At the DD-r2SCAN + one-dimensional multiphonon theory with HSE06 coupling level, Al on Ga's site next to interstitial H in wurtzite GaN (space group P63mc) (net spin 1 μB at charge 0 and 0 μB at charge -1) (remark: one charge is never the lowest (negative U); the pair isn't bound at some charges; from an extrapolated curve; other routes probably dominate; such values missed their lab check badly, and real capture can be far faster) shows a direct MPE hole capture cross section at 300 K (initial charge -1) of 1.2e-18 cm².
According to r2SCAN + one-dimensional multiphonon theory with HSE06 coupling, Se on O's site in β-Ga2O3 (space group C2/m) (on the O site with 3 Ga neighbours at a mean 1.91 Å, net spin 0 μB at charge +4 and 1 μB at charge +3, in a metastable form at charge +4) (remark: it has rearranged away from the named sites; one charge is never the lowest (negative U); an unsure charge correction; from an extrapolated curve; depends on where the coupling is taken; such values missed their lab check badly, and real capture can be far faster) has an electron capture cross-section σn at 300 K via direct multiphonon emission, defect charge q = +4 before capture of 2.9e-14 cm².
At the DD-r2SCAN + one-dimensional multiphonon theory with HSE06 coupling level, the N-S pair (Nᵢ–S_C) in 4H-SiC (h configuration on the C sublattice, M(q = +1) = 0 μ_B, M(q = 0) = 1 μ_B, with the q = 0 state metastable) (remark: one charge is never the lowest (negative U); from an extrapolated curve; near or past the s-wave limit, so it only shows fast capture; such values missed their lab check badly, and real capture can be far faster) shows an electron capture cross-section σn at 300 K via direct multiphonon emission, defect charge q = +1 before capture of 7.2e-13 cm².
At the HSE06 + one-dimensional multiphonon theory level, the H-Sc pair (Hᵢ–Sc_Al) in wurtzite AlN (space group P6₃mc, hexagonal) (total magnetic moment 0 μB for q = +1 and 1 μB for q = 0, metastable configuration at q = +1) (remark: one charge is never the lowest (negative U); one vibration describes it poorly; depends on where the coupling is taken; such values missed their lab check badly, and real capture can be far faster) shows a direct MPE hole capture cross section at 300 K (initial charge 0) of 5.8e-16 cm², a direct MPE hole capture cross section at 150 K (initial charge 0) of 7.6e-16 cm², a direct MPE hole capture cross section at 450 K (initial charge 0) of 5.2e-16 cm², a direct multiphonon hole capture coefficient at 300 K for the defect in charge state 0 of 5.3e-09 cm³/s and an activation energy of the hole capture cross section near 300 K for charge state 0 of -0.01 eV.
At the DD-r2SCAN + one-dimensional multiphonon theory with HSE06 coupling level, interstitial F (Fᵢ) in low quartz (SiO₂) (total magnetic moment 0 μB for q = +1 and 1 μB for q = 0, metastable configuration at q = 0) (remark: the same atoms are lower as another defect; a lower electronic state was found; other routes probably dominate; such values missed their lab check badly, and real capture can be far faster) shows an electron capture cross-section σn at 300 K via direct multiphonon emission, defect charge q = +1 before capture of 1.3e-17 cm².
According to HSE06 + one-dimensional multiphonon theory, Cl on the O site (ClO) in monoclinic ZrO₂ (space group P2₁/c, monoclinic) (O site with 3 Zr ligands, mean bond length 2.09 Å, net spin moment 0 μB when the charge is +3 and 1 μB when it is +2, metastable geometry at charge +2) (remark: it has rearranged away from the named sites; the same atoms are lower as another defect; one charge is never the lowest (negative U); one vibration describes it poorly; from an extrapolated curve; near or past the s-wave limit, so it only shows fast capture; such values missed their lab check badly, and real capture can be far faster) has an electron capture cross-section σn at 300 K via direct multiphonon emission, defect charge q = +3 before capture of 2.6e-14 cm², an electron capture cross-section σn at 150 K via direct multiphonon emission, defect charge q = +3 before capture of 2.3e-14 cm², an electron capture cross-section σn at 450 K via direct multiphonon emission, defect charge q = +3 before capture of 3.3e-14 cm², a direct multiphonon electron capture coefficient at 300 K for the defect in charge state +3 of 1.7e-07 cm³/s and a local Arrhenius activation energy of the electron-capture cross-section σn at about 300 K, trap charge +3 before capture of 0.01 eV.
At the HSE06 + one-dimensional multiphonon theory level, the S-Bi pair (SSi–BiSi) in diamond cubic Si (space group Fd3̄m, cubic) (net magnetization 0 μB (q = +1), 1 μB (q = 0)) (remark: it has rearranged away from the named sites; from an extrapolated curve; other routes probably dominate; such values missed their lab check badly, and real capture can be far faster) shows an electron capture cross-section σn at 300 K via direct multiphonon emission, defect charge q = +1 before capture of 2.5e-14 cm², an electron capture cross-section σn at 150 K via direct multiphonon emission, defect charge q = +1 before capture of 3.7e-14 cm², an electron capture cross-section σn at 450 K via direct multiphonon emission, defect charge q = +1 before capture of 2e-14 cm², a direct multiphonon electron capture coefficient at 300 K for the defect in charge state +1 of 5.2e-07 cm³/s and a local Arrhenius activation energy of the electron-capture cross-section σn at about 300 K, trap charge +1 before capture of -0.01 eV.